Simulation summary

r2SCAN+D3(BJ) predicts that trigonal Mg₃Y₂Au₄ [No. 164] has a ΔH_f of -0.70 eV/atom.
HSE06 gives Ti3Rh [Cmcm] (remark: doubtful: it includes the strain energy of another functional's geometry) a ΔH_f of -0.53 eV/atom.
PET-MAD-S 1.6 (machine-learned potential) predicts that La8SbPTe6 [C2/m] has a ΔH_f of -1.83 eV/atom.
LDA gives hexagonal Mo₂Ru₃Ni [No. 187] (remark: doubtful: it includes the strain energy of another functional's geometry) a ΔH_f of 0.11 eV/atom.
PET-OMAD-S (machine-learned potential) predicts that BaScZn2 [P4/mmm] has a ΔH_f of -0.19 eV/atom.
r2SCAN gives orthorhombic K₃NbO₂Se₂ [No. 42] a ΔH_f of -1.91 eV/atom.
HSE06 predicts that rhombohedral La₂PtAl [No. 160] (remark: doubtful: it includes the strain energy of another functional's geometry) has a ΔH_f of -0.83 eV/atom.
PET-OMat-S (machine-learned potential) predicts that LiAgHgBr4 [I-4] has a ΔH_f of -0.87 eV/atom.
MACE-MPA-0+D3(BJ) (machine-learned potential) predicts that Sr4Zn3HgO8 [R-3m] has a ΔH_f of -2.07 eV/atom.
r2SCAN gives tetragonal Li₂AgAsSe₄ [No. 121] a ΔH_f of -0.59 eV/atom.
MS1 predicts that monoclinic InTaO₃ [No. 12] (remark: doubtful: it includes the strain energy of another functional's geometry) has a ΔH_f of -2.23 eV/atom.
r2SCAN predicts that tetragonal BaPt₂Zn₄ [No. 136] has a ΔH_f of -0.59 eV/atom.
r2SCAN gives monoclinic K₄CuAgSb₂ [No. 12] a ΔH_f of -0.46 eV/atom.
PBEsol predicts that Na3LiCu2As2 [Pm] has a ΔH_f of -0.35 eV/atom.
PBEsol gives hexagonal TbPtP [No. 187] a ΔH_f of -1.39 eV/atom.
r2SCAN gives tetragonal TaPtZn₂ [No. 99] a ΔH_f of -0.36 eV/atom.